Calculations on a Hg_Al center in AlSb in No. 205 (1 in 16) with LAK yield a computed widest DOS gap near the Fermi level E_F of 0.248 eV and a computed HOMO-LUMO energy gap ΔE_HL of 0.000 eV. As measured, undoped AlSb (phase not stated) has a band gap of 1.6 eV (indirect, approximate absorption edge, optical absorption).
Calculations on Fe substituting for Mn in CaMnC2O6 in R-3 (1 in 4) with DFT-HSE06 (remark: doubtful) yield a computed widest DOS gap near the Fermi level E_F of 4.077 eV.
With DFT-HSE06, we obtain for InGaAl2N4 in Pm a computed widest DOS gap near the Fermi level E_F of 2.956 eV and a computed HOMO-LUMO energy gap ΔE_HL of 2.956 eV.
With PBE0, we obtain for anatase TiO₂ in No. 141 (under -1% of biaxial strain in the (001) plane) a computed widest DOS gap near the Fermi level E_F of 4.559 eV and a computed HOMO-LUMO energy gap ΔE_HL of 4.559 eV. Measurements on unstrained TiO2 (anatase, I41/amd) find a band gap of 3.2 eV (bulk value).
Calculations on a La_Ra center in RaPo in No. 225 (1 in 16) with DFT-PBEsol yield a computed widest DOS gap near the Fermi level E_F of 1.465 eV and a computed HOMO-LUMO energy gap ΔE_HL of 0.000 eV.
With GW (G0W0 from PBEsol), we obtain for Ca₆Si₂O in No. 14 a computed widest DOS gap near the Fermi level E_F of 0.810 eV and a computed HOMO-LUMO energy gap ΔE_HL of 0.810 eV.
With DFT-HSE06, we obtain for a neutral Vac_O center (site 5 of 5) in TaVO₅ in No. 26 (28-atom cell) (remark: doubtful) a computed widest DOS gap near the Fermi level E_F of 1.314 eV.
With optPBE-vdW, we obtain for a neutral Liᵢ center in LiAg₃I₄ in No. 121 (32-atom cell) a computed widest DOS gap near the Fermi level E_F of 1.863 eV and a computed HOMO-LUMO energy gap ΔE_HL of 0.000 eV.
Calculations on Hf substituting for Nb in CsNbCl6 in R-3m (1 in 4) with r2SCAN0 yield a computed widest DOS gap near the Fermi level E_F of 3.037 eV, a computed HOMO-LUMO energy gap ΔE_HL of 1.026 eV, a net spin magnetisation per cell of 1 μB and a largest on-site spin moment of 0.123 μB.
With HSE06+D3(BJ), we obtain for a neutral V_Se center (site 3 of 3) in ordered GaSe₀.₅S₀.₅ in No. 8 (36-atom cell) a computed widest DOS gap near the Fermi level E_F of 1.424 eV and a computed HOMO-LUMO energy gap ΔE_HL of 1.424 eV.
With DFT-HSE06, we obtain for a P_S center (next to 2 Ag and 2 Ga) in AgGa₂S₃I in No. 8 (1 in 15) a computed widest DOS gap near the Fermi level E_F of 1.031 eV, a computed HOMO-LUMO energy gap ΔE_HL of 1.031 eV, a net spin magnetisation per cell of 1 μB and a largest on-site spin moment of 0.359 μB.
Calculations on a sheet of AsSeCl with HSEsol yield a computed widest DOS gap near the Fermi level E_F of 2.168 eV and a computed HOMO-LUMO energy gap ΔE_HL of 2.168 eV.